Formula; Case; Method; Remark; Arrhenius activation energy of the reaction from the adsorbed state at 250 °C [eV]; log10(k/s⁻¹) from the adsorbed state at 250 °C; Base-10 logarithm of the reverse rate coefficient in s⁻¹ at 250 °C; log10 of the probability of reaction per gas-surface collision at 250 °C
amorphous SiO2 with 4.1 OH per nm²; reaction butanal → C4H8O* (in which the surface's O-Si bond parts), 1.45 nm² cell, gas at 10 Pa; transition-state theory on ωB97M-V//r²SCAN+rVV10; "r2SCAN+rVV10 missed its lab check on sticking probabilities; one patch of a glass that a learned potential made; the slab has a lower form; with estimated vibrations"; 1.99; -7.2; -9.3; -14.8